First-principles data

PBE0 run on CoLiF₄ (space group P2₁/c, no. 14), -2% uniaxial deformation along [100] (remark: not the ground state) finished: magnetic moment = 0.67 μB per atom
DFT (PBEsol) run on ordered Sn₀.₅Ge₀.₅Se, 2D sheet, biaxially strained in plane by +2% (remark: doubtful) finished: electron effective mass = 0.19 m₀